{"formula": "hexagonal potassium diiodoaurate", "sg": "No. 194", "xc": "r2SCAN0", "computed energy gap [eV]": 5.06}
{"formula": "GeSi11C2", "sg": "R3m", "xc": "DFT (PBEsol)", "θ_D from elastic constants [K]": 578.3}
{"formula": "orthorhombic PtPd5", "sg": "No. 65", "xc": "mBEEF", "density of states within about 0.2 eV of the Fermi energy [states/eV per atom]": 1.844}
{"formula": "NiAu4Li", "sg": "P4/mmm", "xc": "DFT (PBEsol)", "volume per atom [A^3/atom]": 15.1}
{"formula": "tetragonal Na2HgTe2", "sg": "No. 139", "xc": "HSEsol", "computed direct band gap [eV]": 1.978, "median optical transition energy E_med [eV]": 4.982}
{"formula": "VCo3Al2", "sg": "P4/mmm", "case": "-1.2% uniaxial strain along [001]", "xc": "TASK", "density of states within about 0.2 eV of the Fermi energy [states/eV per atom]": 0.530, "spin polarization near E_F [%]": 82.77, "largest atomic spin magnetic moment [μB]": 1.040}
{"formula": "Hg7S2Se3Te2", "sg": "R3m", "xc": "AM05", "computed energy gap [eV]": 0.00}
{"formula": "orthorhombic Zr2CO", "sg": "No. 51", "xc": "DFT (PBEsol)", "remark": "without LO-TO splitting", "maximum zone-center phonon frequency (no LO-TO splitting) [cm⁻¹]": 714}
{"formula": "tetragonal LiY2AuO2Te2", "sg": "No. 115", "case": "+2.4% uniaxial strain along [100], other dimensions held", "xc": "evGW0@r2SCAN", "computed energy gap [eV]": 1.53}
{"formula": "orthorhombic silicon ditelluride", "sg": "No. 72", "case": "+0.75% biaxial strain in the (001) plane", "xc": "vdW-DF3-opt1", "remark": "without LO-TO splitting", "maximum zone-center phonon frequency (no LO-TO splitting) [cm⁻¹]": 393}
{"formula": "CdTi2C", "sg": "Cm", "xc": "DFT (PBEsol)", "computed energy gap [eV]": 0.00}
{"formula": "rhombohedral Sn2Ge3S2Se3", "sg": "No. 160", "xc": "DFT (r2SCAN)", "remark": "without LO-TO splitting", "maximum zone-center phonon frequency (no LO-TO splitting) [cm⁻¹]": 260}
{"formula": "rhombohedral LiIrSe2", "sg": "No. 166", "xc": "hybrid DFT (HSE06)", "θ_D from elastic constants [K]": 231.4}
{"formula": "orthorhombic GaAl2P3", "sg": "No. 71", "xc": "DFT (LDA)", "volume per atom [A^3/atom]": 15.9}
{"formula": "trigonal BeZn5Te6", "sg": "No. 156", "xc": "WC", "remark": "doubtful: it includes the strain energy of another functional's geometry", "ΔH_f [eV/atom]": -0.38}
{"formula": "tetragonal tungsten trioxide", "sg": "No. 113", "xc": "B3LYP", "computed direct band gap [eV]": 2.881, "expt.": "WO3 (P21/c): smallest direct gap = 3.5 eV (direct optical gap, photoelectrochemical)"}
{"formula": "Hf2ZnN", "sg": "R-3m", "case": "+2.4% biaxial strain in the (0001) plane", "xc": "optB86b-vdW", "volume per atom [A^3/atom]": 15.8}
{"formula": "triclinic ordered PtI0.5Br1.5", "sg": "No. 1", "xc": "DFT (PBEsol)", "volume per atom [A^3/atom]": 28.8}
{"formula": "monteponite (cadmium oxide)", "xc": "DFT (LDA)", "density of states within about 0.4 eV of the Fermi energy [states/eV per atom]": 0.284, "Γ-point frequency of the computational cell's topmost phonon branch [cm⁻¹]": 449.5}
{"formula": "monoclinic FrK2I2Br", "sg": "No. 8", "xc": "DD-r2SCANH", "computed energy gap [eV]": 6.28}
{"formula": "orthorhombic Ti3MoN2", "sg": "No. 44", "xc": "DFT (PBEsol)", "Voigt–Reuss–Hill shear modulus [GPa]": 88.51, "isotropic Young's modulus in the Voigt–Reuss–Hill (VRH) scheme [GPa]": 231.8, "isotropically averaged Drude plasma energy [eV]": 3.068, "ρ × λ (directional average) [10⁻¹⁶ Ω m²]": 14.47, "Poisson's ratio (Voigt–Reuss–Hill average)": 0.309, "polycrystalline P-wave velocity [km/s]": 7.264}
{"formula": "monoclinic CuInSO", "sg": "No. 12", "xc": "DFT (r2SCAN)", "ΔH_f [eV/atom]": -0.89}
{"formula": "monoclinic ordered Al0.25In0.75Te2", "sg": "No. 8", "xc": "rVV10", "ΔH_f [eV/atom]": -0.17}
{"formula": "tetragonal Sc2S", "sg": "No. 129", "xc": "DFT (r2SCAN)", "density of states within about 0.2 eV of the Fermi energy [states/eV per atom]": 0.703}